Task: estimate the HSE06 result for a film, in (110) orientation, of Sc₃BC₃ (roughly 12 angstroms thick, using the ordered phase's crystallographic axes).
Answer: density of states within about 0.2 eV of the Fermi level 0.119 states/eV per atom

Task: estimate the PBEsol result for Ti₃Se₄ (space group C2/m).
Answer: density of states within about 0.2 eV of the Fermi level 0.834 states/eV per atom

Task: estimate the optB86b-vdW result for the (110) surface plane of WO₂ (tungsten(IV) oxide) (space group Fm3̄m) (13.8 Å thick layer).
Answer: density of states within about 0.2 eV of the Fermi level 0.690 states/eV per atom

Q: What does PBEsol give for the (100) surface plane of GaMnV (space group I4mm) (11.8 Å thick layer) (remark: doubtful)?
A: The density of states within about 0.2 eV of the Fermi level is 0.754 states/eV per atom, the spin polarisation near the Fermi level is 13.54 % and the largest spin moment on one atom is 2.876 μB.

Task: estimate the vdW-DF-cx+SOC result for a film, in (001) orientation, of Pt₂Fe₃ (roughly 9 Å in thickness, a {100} face of the cubic parent, outermost iron substituted with cobalt).
Answer: density of states within about 0.2 eV of the Fermi level 1.404 states/eV per atom, largest spin moment on one atom 2.826 μB and largest orbital moment on one atom, in size 0.095 μB

Task: estimate the r2SCAN+rVV10 result for the (010) surface plane of Nb₈Ge (space group Fmmm) (9.7 Å thick layer).
Answer: density of states within about 0.2 eV of the Fermi level 0.983 states/eV per atom

Task: estimate the r²SCAN result for a film, in (100) orientation, of InScSr (around 7 Å in thickness, indices relative to the ordered structure's axes, outermost In exchanged for Sn).
Answer: density of states within about 0.2 eV of the Fermi level 1.171 states/eV per atom

Q: What does HSE06 give for the (001) surface plane of AlIr₄ (space group I4/m) (9.6 Å thick layer)?
A: The density of states within about 0.2 eV of the Fermi level is 0.520 states/eV per atom.